DFT results

| Formula | Space group | Case | Functional | Density of states within about 0.4 eV of the Fermi energy [states/eV per atom] |
|---|---|---|---|---|
| hexagonal Mo4Ni3 | #191 | copper dopant on a nickel site (Cu_Ni), Cu doping level: 8.33% | rev-vdW-DF2 | 1.122 |